DFT results

The recoil ejection of Ge from the surface of p(2×2) buckled-dimer model of the bare Si0.5Ge0.5(100) surface (kick 25° from the outward normal at a random open azimuth to the Ge atom, which has 2 Ge-Ge and 1 Ge-Si bonds to the surface and is outermost, 1.22 nm² cell at 0 K) was studied in DFT-r2SCAN (remark: Bader's method divides the host's own bonds unreliably), where its Bader charge of the kicked Ge (before the kick) equals 0.06 e, its mean Bader charge of the Ge bonded to it (before the kick) equals -0.21 e and its mean Bader charge of the Si bonded to it (before the kick) equals 0.03 e.